Compound  Case  Theory  Remark  Domain wall energy (negative if stripe domains are favored) [meV/Å]  Maximum polar displacement between domain walls normalized to the single-domain value
uncharged 180° domain wall in an NbOI2-type monolayer of NbOClBr (Cl above, Br below)  started within a pair of chains, two walls per 2 cells  LDA  not checked against measurements; the wall may be at a saddle, and functionals differ widely  0.10  0.62